First-principles data

Task: estimate the ωB97M-V//r²SCAN+rVV10 result for the reaction O-Zr(NMe2)3* + H2O + H2O → O-Zr(NMe2)2(OH)* + HNMe2 + H2O (co-reactant's ligand exchange; following O-H* + Zr(NMe2)4 → O-Zr(NMe2)3* + HNMe2; the grafted Zr is bonded to one O and one OH of the surface) on alpha-cristobalite SiO<sub>2</sub> (101) surface, single silanol coverage 4.9 /nm² (lateral cell area of 1.63 nm²) (remark: not checked against measurements).
Answer: E<sub>ads</sub> of both co-adsorbed molecules before reaction (negative if bound) -1.32 eV, overall reaction energy, from separated reactants to separated products -0.62 eV, energy of the adsorbed products relative to the separated reactants, before desorption -1.73 eV and combined desorption energy of both gas-phase products 1.11 eV

Q: What does ωB97M-V//r²SCAN+rVV10 give for the etch step *GaCl + *N + HF(g) + HF(g) → *GaCl-F + *N-H + HF(g) (HF splitting its H-F bond over GaCl and N, with a second HF as the proton's relay) on GaN(0001), with three Cl for every four top Ga atoms (1.05 nm² cell, N site starting with 1.93, 1.94, 1.95 and 1.98 Å bonds to Ga) (remark: not checked against measurements; other bonds change too; the polar slab has an unscreened field)?
A: The pre-reaction coadsorption energy of both molecules, negative when bound is -0.97 eV and the E<sub>rxn</sub> at the best site found, isolated reactants to isolated products is 0.40 eV.

Q: What does rev-vdW-DF2//r²SCAN+rVV10 give for the etch step (*Ge)2(*GeH)GeF + HF(g) + H2O(g) → (*Ge)(*GeH)GeF2 + *GeH + H2O(g) (HF breaking the Ge-Ge back bond, with H2O as the proton's relay) on Ge(100)-(2×1):H with one H per dimer atom (1.28 nm² slab model) (remark: not checked against measurements)?
A: The ΔE<sub>ads</sub> of the co-adsorbed reactant pair (negative if favorable) is -1.02 eV, the energy of the separated products relative to the separated reactants is 0.08 eV, the reaction energy before product desorption (relative to isolated reactants) is -0.36 eV and the desorption energy E<sub>des</sub> of the volatile product is 0.44 eV.

Task: estimate the HSE06-D3(BJ)//r²SCAN+rVV10 with a CCSD(T) cluster correction result for the etch step (*Si)(*SiH)2SiH + HF(g) + H2O(g) → (*SiH)2SiHF + *SiH + H2O(g) (HF breaking the Si-Si back bond, with H2O as the proton's relay) on Si(110), with one H on each top Si atom (1.25 nm² cell) (remark: not checked against measurements).
Answer: ΔE<sub>ads</sub> of the co-adsorbed reactant pair (negative if favorable) -0.58 eV, energy of the separated products relative to the separated reactants -0.56 eV, reaction energy before product desorption (relative to isolated reactants) -0.75 eV and desorption energy E<sub>des</sub> of the volatile product 0.20 eV

Q: What does ωB97M-V//r²SCAN+rVV10 give for the reaction N-HfCl3* + NH3 + NH3 → N-HfCl2(NH2)* + NH3·HCl (co-reactant's ligand exchange; following N-H* + HfCl4 → N-HfCl3* + HCl; the grafted Hf is bonded to one N and three NH2 of the surface) on β-phase Si<sub>3</sub>N<sub>4</sub>(0001) with surface group densities of 6.0 nm⁻² (NH<sub>2</sub>) and 6.0 nm⁻² (NH) (lateral cell area of 1.50 nm²) (remark: not checked against measurements)?
A: The E<sub>ads</sub> of both co-adsorbed molecules before reaction (negative if bound) is -0.90 eV and the energy of the adsorbed products relative to the separated reactants, before desorption is -0.29 eV.

Task: estimate the RPBE//r²SCAN+rVV10 result for the etch step *Hf + *NH2 + HF(g) + NH3(g) → *Hf-F + NH3(g) + NH3(g) (HF turning NH2 into NH3, with NH3 as the proton's relay) on aminated monoclinic HfO<sub>2</sub>(001), with 3.8 bridging NH<sub>2</sub> and 3.8 bridging OH per nm² (A = 1.06 nm² per surface cell) (remark: not checked against measurements; the surface is metastable, as it has a lower form).
Answer: pre-reaction coadsorption energy of both molecules, negative when bound -0.37 eV, net reaction energy including product desorption, relative to the separated reactants -0.80 eV, E<sub>rxn</sub> at the best site found, isolated reactants to isolated products -1.26 eV and ΔE from separated reactants to adsorbed products, prior to desorption -1.24 eV

Task: estimate the HSE06-D3(BJ)//r²SCAN+rVV10 result for the etch step *Ti + *OH + HCl(g) + H2O(g) → *Ti-Cl + H2O(g) + H2O(g) (HCl turning OH into H2O, with H2O as the proton's relay) on hydroxylated (001) surface of anatase TiO<sub>2</sub> with 4.7 terminal OH per nm² (A = 1.28 nm² per surface cell) (remark: not checked against measurements).
Answer: pre-reaction coadsorption energy of both molecules, negative when bound -1.16 eV, net reaction energy including product desorption, relative to the separated reactants -0.15 eV, ΔE from separated reactants to adsorbed products, prior to desorption -1.44 eV and desorption energy of the two gaseous products together 1.28 eV

Task: estimate the HSE06-D3(BJ)//r²SCAN+rVV10 result for the etch step *Ga + *OH + HF(g) + NH3(g) → *Ga-F + H2O(g) + NH3(g) (HF turning OH into H2O, with NH3 as the proton's relay, with its F going to Ga) on a-InGaZnO<sub>4</sub>, surface OH number density = 6.9 per nm² (A = 1.16 nm² per surface cell) (remark: not checked against measurements; one patch of a glass that a learned potential made; the surface is metastable, as it has a lower form).
Answer: pre-reaction coadsorption energy of both molecules, negative when bound -1.47 eV, net reaction energy including product desorption, relative to the separated reactants -0.34 eV and E<sub>rxn</sub> at the best site found, isolated reactants to isolated products -0.36 eV